## orthorhombic In2AlAs3 (space group Imm2)
GGA-PBEsol results
volume: 26 Å³/atom

## rhombohedral BiAlO3, Au_Al defect, substitution level 1/8
HSE results
calculated HOMO-LUMO gap: 2.317 eV
total spin moment per cell: 2 μ_B
largest atomic spin magnetic moment: 0.966 μ_B

## orthorhombic AuGaSe2 (010) surface (space group Pna2_1), thickness t = 4.3 Å
SevenNet-0+D3(BJ) (machine-learned potential) results
surface energy: 0.2 J/m2

## cubic Mn3V3Si2 (space group Pn-3m)
DFT-LDA results
calculated band gap: 0.0 eV

## monoclinic Pt2STe3 (space group C2/m), atomically thin sheet, 2L
r2SCAN+D3(BJ) results
mean nearest-neighbour (NN) spacing: 2.548 angstrom
thickness between the outermost atoms: 9.684 angstrom
avg. interlayer spacing: 6.244 angstrom

## CdS (space group Cm), Se substituting for S (site 4 of 6), 1 in 24
r²SCAN results
a: 7.216 angstrom
b-axis lattice constant: 4.166 angstrom
c lattice constant: 20.52 angstrom
mean dopant–neighbour distance over the 4 closest atoms: 2.628 angstrom
atomic volume change ΔΩ/Ω0: 0.552 %

## Ag3Zn3In (space group P63/m), neutral Ag vacancy, 28-atom cell, from the pure elements
r2SCAN+D3(BJ)+SOC results
remark: doubtful: it includes the strain energy of another functional's geometry
formation energy E_f: 0.7 eV

## orthorhombic Ti4Ru3Cu (space group Pmmm), Ta_Ti defect (next to 4 Cu and 4 Ru), substitution level 1/16
HSE results
electronic DOS in a window of about ±0.4 eV centered on the Fermi energy: 0.391 states/eV per atom

## CuCNS (space group P63mc), Fe substituting for Cu, 1 in 8
r²SCAN results
total spin moment per cell: 2.999 μ_B
largest atomic spin magnetic moment: 2.687 μ_B

## orthorhombic CdZn3Se2Te2 (space group Pmm2), V_Cd^{×} defect, calculated in a cell of 32 atoms
DFT-LDA results
remark: doubtful: the k-points may have missed a band edge, or a crossing of bands
calculated HOMO-LUMO gap: 0.102 eV

## Ir4Ni (space group R-3m), Ag substituting for Ni, 1 in 7
DFT-LDA results
remark: doubtful: it includes the strain energy of another functional's geometry
energy of substitution: 0.9 eV

## full-Heusler MnFe2Si, In_Fe defect, doped with 6.25% indium
PBEsol+DMFT results
long-time d-shell moment in the paramagnet (maximum over sites): 2.785 μ_B
largest instantaneous d-shell magnetic moment: 3.099 μ_B

## Co2TeO3Cl2, Se_O defect (site 2 of 2) in a sheet, substitution level 1/12
GGA-PBEsol results
total spin moment per cell: 24 μ_B
largest atomic spin magnetic moment: 2.451 μ_B

## Rh3Co7 (space group Amm2), (110) surface, 7.8 Å film
GAM results
magnetic moment per atom: 1.6 μ_B/atom

## Co2NiTe6 (space group P-31m), sheet, 1 layer
r²SCAN results
remark: doubtful: it includes the strain energy of another functional's geometry
formation energy from the elements: -0.1 eV/atom

## orthorhombic AgInBi (001) surface (space group Immm), thickness t = 5.9 Å
PET-OMAD-S (machine-learned potential) results
surface energy: 0.7 J/m2

## orthorhombic BaMo2F8 (space group Immm)
GGA-PBEsol results
remark: not the ground state
Debye temperature ΘD from the average sound velocity: 292.4 K

## tetragonal HfZrAg (110) surface (space group P4/mmm), thickness t = 6.8 Å
HSE results
workfunction: 3.8 eV

## rhombohedral Eu2IrPt3 (space group R-3m)
mBEEF results
remark: doubtful: it includes the strain energy of another functional's geometry
formation energy from the elements: -0.9 eV/atom

## Pd2Au2Bi, (100) film, about 14 Å thick (on the ordered crystal's own axes)
r²SCAN results
electronic DOS in a window of about ±0.2 eV centered on the Fermi energy: 0.403 states/eV per atom

## orthorhombic Mg2Zn5Te7 (space group Imm2)
HSE results
calculated maximum gap around the Fermi energy: 2.449 eV
calculated HOMO-LUMO gap: 2.449 eV

## monoclinic Ni2GaS3 (space group Cc)
GGA-PBEsol results
remark: without LO-TO splitting
highest-frequency Γ mode without LO–TO splitting: 368 cm^-1

## rhombohedral Cu4GaP10 (space group R3m)
r²SCAN results
electronic DOS in a window of about ±0.4 eV centered on the Fermi energy: 0.329 states/eV per atom

## tetragonal In4Sn5 (space group I4/mmm), Pb_Sn defect (next to 8 In and 4 Sn), substitution level 1/15
optB88-vdW results
remark: doubtful: it includes the strain energy of another functional's geometry
energy of substitution: 0.0 eV